Simulation summary

CoCuO4(1 0 0) (No. 65), 6.0 Å film / revPBE (remark: doubtful: the run may have ended in a false, metastable or unconverged electronic or spin state) / net magnetic moment 0.12 μB per atom